r2SCAN on HSE06 geometries gives the Re_Ga defect in gallium nitride (GaN) (charge +1, spin 1/2, about Cs symmetry, nucleus: N with 1 Re at 1.93 Å and 3 Ga at 1.98 to 2.00 Å, 1.93 Å from the atom with the most spin, mean of 2 alike) a Voronoi atomic spin population ρ of 0.054 electrons.
r2SCAN on HSE06 geometries gives the Au_i defect in 4H-silicon carbide (4H polytype, charge +2, spin 1/2, about Cs symmetry, nucleus: C with 4 Si at 1.88 to 1.89 Å, 2.86 Å from the atom with the most spin) a Voronoi atomic spin population ρ of 0.037 electrons.
r2SCAN on HSE06 geometries gives Ni on C's site in C (space group Fd-3m) (charge -1, spin 3/2, about Td symmetry, nucleus: C with 4 C at 1.54 to 1.55 Å, 2.95 Å from the atom with the most spin, mean of 12 alike) a Voronoi atomic spin population ρ of 0.011 electrons.
r2SCAN on HSE06 geometries gives the C_O–Si_Al complex in sapphire (alumina) (charge 0, spin 1/2, about C1 symmetry, nucleus: C with 1 Si at 1.80 Å and 3 Al at 1.92 to 2.04 Å, part of the defect and with the most spin) a Voronoi atomic spin population ρ of 0.740 electrons.
DD-PBE0 on HSE06 geometries gives the Sn_La defect in hexagonal lanthanum oxide (charge 0, spin 1/2, about C3v symmetry, nucleus: La with 7 O at 2.40 to 2.74 Å, 5.63 Å from the atom with the most spin, mean of 3 alike) (remark: this charge is never the stable one) a Voronoi atomic spin population ρ of 0.002 electrons.
r2SCAN on HSE06 geometries predicts that Si on Hf's site next to a vacancy of O in HfZrO4 (space group Pc) (polar orthorhombic phase, Hf and Zr in alternate (001) planes, charge +1, spin 1/2, on the O site with 2 Hf and 2 Zr at a mean 2.19 Å, about C1 symmetry, nucleus: Zr with 6 O at 2.06 to 2.27 Å, 3.4 Å from the atom with the most spin) (remark: this charge is never the stable one) has a Voronoi atomic spin population ρ of 0.164 electrons.
DD-PBE0 on HSE06 geometries predicts that the Cu_Zn–Sn_Zn complex in zinc oxide (ZnO) (charge +2, spin 1/2, about C1 symmetry, nucleus: Cu with 4 O at 1.89 to 2.30 Å, part of the defect and with the most spin) has a Voronoi atomic spin population ρ of 0.764 electrons.
DD-PBE0 on HSE06 geometries predicts that the N_O–N_O complex in monoclinic zirconia (charge -1, spin 1/2, on the O site with 4 Zr at a mean 2.21 Å and the O site with 4 Zr at a mean 2.21 Å, about Ci symmetry, nucleus: Zr with 5 O at 2.07 to 2.30 Å and 2 N at 2.12 to 2.26 Å, 2.12 Å from the atom with the most spin, mean of 2 alike) (remark: this charge is never the stable one) has a Voronoi atomic spin population ρ of 0.001 electrons.
r2SCAN on HSE06 geometries gives P on Ge's site next to a vacancy of Ge in diamond-cubic Ge (space group Fd-3m) (at the measured lattice, charge -2, spin 1/2, about Cs symmetry, nucleus: Ge with 4 Ge at 2.45 to 2.46 Å, 4.32 Å from the atom with the most spin, mean of 2 alike) (remark: probably depends on the cell's size; sensitive to the k-mesh) a Voronoi atomic spin population ρ of 0.017 electrons.
r2SCAN on HSE06 geometries predicts that the Fe_Y defect in C-type yttrium oxide (charge +1, spin 2, on the Y site with 6 O at a mean 2.28 Å, about Ci symmetry, nucleus: Y with 6 O at 2.25 to 2.43 Å, 3.48 Å from the atom with the most spin, mean of 2 alike) has a Voronoi atomic spin population ρ of 0.003 electrons.
PBEsol on HSE06 geometries predicts that the Al_Si–Y_Hf complex in hafnium silicate (HfSiO4) (space group I41/amd, tetragonal) (charge -1, spin 1/2, about Cs symmetry, nucleus: Hf with 8 O at 2.11 to 2.27 Å, 4.27 Å from the atom with the most spin) has a Voronoi atomic spin population ρ of -0.001 electrons.
r2SCAN on HSE06 geometries predicts that the Mg_Hf–Cu_i complex in baddeleyite-type hafnium oxide (charge 0, spin 1/2, about C1 symmetry, nucleus: Hf with 7 O at 2.07 to 2.22 Å and 1 Cu at 2.65 Å, 2.65 Å from the atom with the most spin) has a Voronoi atomic spin population ρ of -0.005 electrons.